DFT results

ordered VAl0.5Ga0.5O3 in R3
functional: vdW-DF2
remark: doubtful: it includes the strain energy of another functional's geometry
mixing energy relative to VAlO3 and VGaO3 in the R-3 structure: 3.054 meV per atom